First-principles data

MoNbSe3Te (P3m1) was studied in rVV10, where its E_form equals -0.58 eV per atom.